DFT results

Mo$_2$ZnO$_4$ [P-1, #2], point defect V$_\text{Mo}^{×}$ (site 2 of 2), supercell size: 42 atoms
functional: GGA-PBEsol
density of states within about 0.4 eV of the Fermi energy: 0.289 states/eV per atom

Ta4ReMo2Ir [Pmmm]
functional: GGA-PBEsol
remark: doubtful: the cell and its end members may not have kept one structure
ΔH$_{mix}$ relative to Ta$_4$Mo$_3$Ir (Pmmm) and Ta$_4$Re$_3$Ir (Pmmm): -35.98 meV atom⁻¹